First-principles data

HSE06 on r2SCAN geometries predicts that an In atom (with a share of the trapped electrons; neighbours O at 2.10, 2.29, 2.37 and 2.45 Å; H at 2.22 Å; nearest metal Ga at 2.71 Å; 1.76 Å from the defect) at an O vacancy with one H 2.8 Å away (charge -1; as H on metal; the missing O was bonded to 2 In and 2 Ga; the metals nearest to the vacant site are In at 1.8 Å, Ga at 1.9 Å, In at 2.2 Å, Ga at 2.5 Å and Ga at 3.6 Å) in indium gallium oxide (amorphous, 2 In per 1 Ga) (remark: such values missed their lab check, which had only other elements; a learned potential made the glass; metals trap two of the electrons, and in HSE06 such forms are almost never as stable as charge +1; includes a lasting rearrangement of the glass) has a C_Q(¹¹⁵In) of -456 MHz and a η (EFG) of 0.21.
r2SCAN gives an In atom (bonded to 6 O; 3.25 Å from the defect) at an O vacancy holding two H (charge 0; as two H on metals; the missing O was bonded to 3 In; nearest metals In at 2.0 Å, In at 2.1 Å, In at 2.2 Å, In at 3.3 Å and Zn at 3.3 Å) in indium zinc oxide (amorphous, 5 In per 1 Zn) (remark: such values missed their lab check, which had only other elements; a learned potential made the glass) a C_Q(¹¹⁵In) of -281 MHz and a η (EFG) of 0.48.
r2SCAN gives an In atom (bonded to 5 O at 2.12 to 2.22 Å) in indium zinc oxide (amorphous, 2 In per 1 Zn) (defect-free, quenched sample 4) (remark: such values missed their lab check, which had only other elements; a learned potential made the glass) a C_Q(¹¹⁵In) of 247 MHz and a η (EFG) of 0.47.